PdW15 (#166), dopants close together by HISS -> density of states within about 0.4 eV of the Fermi energy 0.337 states/eV per atom
Ti5Ge3 (#193), Ge-site Cu, 1 out of 12 by PET-OMat-S (machine-learned potential) -> ΔE_sub 2.08 eV